| Crystal | Symmetry | Case | Theory | Remark | Result |
|---|---|---|---|---|---|
| Hf(NMe2)4 adsorbed on β-Si3N4(10-10) with 4.5 NH2 and 4.5 NH per nm² | - | coverage 0.76 × 10¹⁴ cm⁻², molecular state | r2SCAN+rVV10 | - | sum of the net atomic Bader charges over the adsorbate -0.10 e; vacuum level shift upon adsorption 1.01 eV |
| baddeleyite-type HfO$_2$ | - | O-Nb pair ($\mathrm{O_{i}}$–$\mathrm{Nb_{Hf}}$), charge -2, spin 1/2, about C1 symmetry, nucleus: Nb with 8 O at 2.03 to 2.37 Å, part of the defect and with the most spin | HSE | - | atomic spin population (Voronoi partitioning) 0.786 electrons; site-projected net spin of s character (PAW sphere) 0.006 electrons; p-orbital spin population in the atom's PAW sphere 0.006 electrons; d-orbital spin population in the atom's PAW sphere 0.765 electrons |
| monoclinic ZrO$_2$ | P2$_1$/c | F-Nb pair ($\mathrm{F_{i}}$–$\mathrm{Nb_{Zr}}$), charge +1, spin 1/2, about C1 symmetry, nucleus: Zr with 7 O at 2.05 to 2.28 Å, 4.27 Å from the atom with the most spin | r2SCAN on HSE06 geometries | a lower, rearranged state exists; the isotropic part lacks core polarization; in a test radical the isotropic part was over 25% off the all-electron value | anisotropic component (A∥ − A$_{iso}$)/2 of the ⁹¹Zr hyperfine tensor -2.88 MHz |
| the gas-phase dissociative electron attachment e⁻ + Pt(OH)(dmap) → Pt(dmap) + OH⁻ | - | dmap: 1-dimethylamino-2-propoxo | ωB97M-V//ωB97X-D3(BJ) | not checked against measurements | thermochemical threshold at 0 K 2.24 eV |
| InAl$_3$P$_4$ | P$\bar{4}$3m | vanadium-on-In substitution, ordered phase of the alloy | r²SCAN | - | d$_{min}$(V–P), q = +1 2.35 angstrom; off-centre displacement of the V atom at charge +1 0.02 angstrom; d$_{min}$(V–P), q = 0 2.40 angstrom; off-centre displacement of the V atom at charge 0 0.01 angstrom; d$_{min}$(V–P), q = -1 2.43 angstrom; off-centre displacement of the V atom at charge -1 0.10 angstrom |
| the reaction Si2Cl6* → 2 SiCl3* on Si-terminated tetragonal MoSi2(112) precovered with 12.1 F per nm² | - | 1.24 nm² cell | RPBE//rev-vdW-DF2 | the surface itself rearranges; may include a further rebuilding of the surface; the clean surface's value is doubtful; only an estimate, as no saddle converged; it binds differently on the clean surface | TS energy shift, covered minus clean surface, gas-referenced 1.54 eV |
| amorphous oxide with a metal composition of In:Ga:Zn = 5:1:3 | - | O atom (neighbours Zn at 1.92 Å (which has 4 O), In at 2.06 Å (5 O), In at 2.18 Å (5 O), In at 2.59 Å (4 O); 3.6 Å from the defect) at an O vacancy (charge 0; the missing O was bonded to 2 In, 1 Ga and 1 Zn; nearest metals In at 1.7 Å, In at 1.9 Å, Zn at 2.6 Å, Ga at 3.2 Å and Ga at 3.3 Å) | HSE06 ΔSCF on r2SCAN geometries | not checked against measurements; a learned potential made the glass | O 1s core-level shift (CLS) from the mean O binding energy in the pristine film -0.47 eV |
| AlAs | F$\bar{4}$3m | Zn_Al substitutional defect at a 30° Shockley partial with Al core, Burgers vector 1/6⟨112⟩, line along ⟨110⟩, glide plane (111), core structure: glide set, with its core atoms paired along the line, one defect per 16.1 Å of line | r²SCAN | not checked against measurements; includes the potential of a charged line, which depends on the cell | (+1/-1) transition level above the bulk valence band maximum for the defect at the dislocation core 1.26 eV |
| single oxygen vacancy near the interface between (100)-oriented orthorhombic Hf$_{0.5}$Zr$_{0.5}$O$_2$ and the amorphous Al$_2$O$_3$ beneath it | - | 2.1 Å from interface 1 on the o-Hf$_{0.5}$Zr$_{0.5}$O$_2$ side, site with 2 Hf and 1 Zr neighbours | HISS | one site in one model; the same calculation in HSE06 missed its lab check | CTL (+2/+1) relative to the o-Hf$_{0.5}$Zr$_{0.5}$O$_2$ VBM 4.72 eV; CTL (+1/0) relative to the o-Hf$_{0.5}$Zr$_{0.5}$O$_2$ VBM 5.12 eV; CTL (0/-2) relative to the o-Hf$_{0.5}$Zr$_{0.5}$O$_2$ VBM 6.12 eV |
| (111)-stacked superlattice of perovskite-structured CaTiO$_3$ and CaHfO$_3$ | - | period of 1 + 1 cation planes, relaxed to zero stress, P21/c, pseudocubic frame with a ≤ b ≤ c | GGA-PBEsol | not checked against measurements | a-axis length 3.883 angstrom; b 3.896 angstrom; cell parameter along the c axis 3.896 angstrom; V per formula unit 58.92 Å3; average inter-octahedral bond angle at the shared anions 149.4 °; maximum deviation from 90° of the angles between lattice vectors 1.6 ° |
| In-Ga-O in the amorphous phase (In:Ga at. ratio 1:2) | - | Ga atom (bonded to 5 O; 3.53 Å from the defect) at interstitial H (charge +1; as a hydroxyl; nearest metals Ga at 2.5 Å, In at 2.6 Å, Ga at 2.7 Å, Ga at 2.8 Å and In at 3.2 Å) | r²SCAN | not checked against measurements; a learned potential made the glass; without the cell's charged background, about 0.2 eV higher per unit of positive charge; with the core hole its sign may differ | Ga 1s BE shift (initial state only) vs. mean Ga BE of the defect-free film 0.22 eV; defect-induced initial-state shift in the Ga 1s binding energy of the same atom 0.13 eV |
| amorphous Cu$_{50}$Zr$_{50}$ with one added Sb atom | - | seeded in the largest open-volume sites and relaxed, site-averaged | PBEsol on r2SCAN geometries | the same calculation in r2SCAN missed its lab check; a learned potential made the glass; other atoms move most in some hops; single hops understate the barrier to diffusion | migration barrier of the lowest-energy single hop, relative to its starting site 1.00 eV |